DFT results

Compound	Space group	Method	Computed electronic band gap [eV]
C20H11ClN2O3	P-1	HSE06	1.7